Simulation summary

crystal & space group & case & method & remark & result \\
\hline
H-passivated Si(001)-(2×1) with rebonded SB step edges & - & reaction BCl3(g) + H* → BCl2* + HCl(g) (exchange with a surface group; the two bonds swap partners) at a surface Si atom that is rebonded to a step, in-plane supercell area 4.73 nm² & ωB97M-V//r²SCAN+rVV10 & not checked against measurements & adsorption energy before reaction (negative if bound) -0.37 eV; reaction energy from separated reactants to separated products 0.66 eV; product-complex energy relative to the separated reactants (products adsorbed, not yet desorbed) 0.37 eV; desorption energy of the gaseous product 0.29 eV \\
atomic Zr adlayer on the Si-terminated ZrSi$_{2}$(021) surface (c < a < b) & - & slab cell with a surface area of 0.92 nm² & RPBE//rev-vdW-DF2 & not checked against measurements & mean formation energy per adsorbate at 1.1 per nm², against Zr(s) -0.44 eV \\
wurtzite GaN co-doped with Mg (25% of cation sites) and Nb (12.5% of cation sites) & - & zero stress, one Ga$_{30}$Mg$_{12}$Nb$_{6}$N$_{48}$ special quasirandom structure (SQS) & HSE06 & the same calculation in r2SCAN+rVV10 missed its lab check & high-frequency relative permittivity ε$_{∞}$ perpendicular to c 5.34; ε$_{∞}$ parallel to c 5.52 \\
diamond-cubic Ge & Fd-3m & Pt on Ge's site, at the measured lattice, charge -2 & r2SCAN & such values missed their lab check; one k-point can split like atoms by about 0.3 eV & initial-state Ge 2p core-level shift (CLS, binding-energy scale) from the perfect lattice for one atom in the shell 2.4 Å from the defect center, ranked 3rd of the shell's 3 site classes by decreasing value -1.05 eV; ΔE$_{B}$(Ge 2p) relative to the perfect crystal (initial state, mean of 2 atoms 2.4 Å from the defect centre, 2nd highest value among 3 kinds of site there) -0.94 eV; initial-state Ge 2p ΔBE referenced to the defect-free host (1 atom, distance to defect center 2.4 Å, algebraic maximum over 3 nonequivalent sites at that distance) -0.62 eV; initial-state Ge 2p core-level binding-energy shift relative to the perfect crystal, averaged over 2 atoms 3.8 Å from the defect center -0.37 eV; average initial-state Ge 2p core-level shift (CLS, binding-energy scale) from pristine bulk for 2 atoms in the shell 3.9 Å from the defect center, lower in value of the shell's 2 environments -0.53 eV; germanium 2p initial-state chemical shift in binding energy, referenced to the perfect lattice and averaged over the 2 atoms in the higher-valued of 2 distinct sets lying 3.9 Å from the centre of the defect -0.38 eV \\
amorphous In-Ga-Zn-O (In:Ga:Zn = 2:1:1) & - & O atom (bonded to 1 In, 1 Ga and 1 Zn; 2.47 Å from the defect) at an O vacancy holding one H (charge -1; as H on metal; the missing O was bonded to 2 Ga and 1 Zn; nearest metals Ga at 1.7 Å, Ga at 1.9 Å, Zn at 2.4 Å, Ga at 2.6 Å and Ga at 3.7 Å) & r2SCAN & such values missed their lab check; a learned potential made the glass; the structure isn't a minimum in HSE06; metals trap two of the electrons, and in HSE06 such forms are almost never as stable as charge +1 & ¹⁷O C_Q 5.21 MHz; quadrupolar asymmetry 0.47 \\
reactant complex of the gas-phase oxidative addition Ru(PhEt) + CH3CH2I → Ru(C2H5)(PhEt)I & - & triplet; PhEt: ethylbenzene & PW6B95-D3(BJ)//ωB97X-D3(BJ) (ωB97X-V for some structures) & not checked against measurements & relative enthalpy at 298 K (vs. separated reactants) -91.4 kJ mol⁻¹ \\
the gas-phase dissociative ionization e⁻ + SnCl4(py) → SnCl4 + pyridine⁺ + 2 e⁻ & - & py: pyridine & B2GP-PLYP-D3(BJ)//ωB97X-D3(BJ) & not checked against measurements & thermodynamic threshold (T = 0 K) 9.87 eV \\
P_S point defect in suspended monolayer 1T-SnS$_{2}$ & - & - & HSE06 & not checked against measurements & formation energy when neutral (from black P and α-S) 2.35 eV \\
two-atom system of uncharged Ga and Cs in free space & - & lowest of the calculated electronic states & scalar-relativistic r²SCAN & - & highest occupied orbital eigenvalue ε$_{H}$ at 2.2 Å -2.86 eV; highest occupied orbital eigenvalue ε$_{H}$ at 2.4 Å -2.72 eV; highest occupied orbital eigenvalue ε$_{H}$ at 2.6 Å -2.59 eV; highest occupied orbital eigenvalue ε$_{H}$ at 2.8 Å -2.47 eV \\
initially unmodified, bare monoclinic HfO$_{2}$($\bar{1}$11) in which 6.9 O per square nanometre have each given way to 2 Cl & - & 1.31 nm² slab cell & r²SCAN+rVV10 & a rebuilt layer, which a real surface needn't reach & mean Bader charge before the modification, lifted surface Hf bonded to 5 Cl of the added atoms 2.69 e; mean net Bader charge after modification, lifted surface Hf atoms bonded to 5 added Cl atoms 2.42 e \\
Σ3 (111)[1-10] symmetric tilt grain boundary in fcc Cu & - & cutoff 450 eV, 12-site bicrystal, shortest transverse dimension 2.5 Å, GBs spaced 12 Å, strained in tension along the normal at 0 K with transverse lattice vectors frozen & r2SCAN & - & mean lateral stress (at the highest normal stress, tension positive) 8.6 GPa; shear stress on the boundary plane (at the highest normal stress) 0.0 GPa \\
gaseous MoCl4I⁻ & - & triplet, anion of: tetrachloroiodomolybdenum & ωB97M-V//ωB97X-D3(BJ) & the singlet is spin-contaminated, so the true gap is probably about twice this & S–T gap E$_{singlet}$ − E$_{triplet}$ (without ZPVE) 0.36 eV \\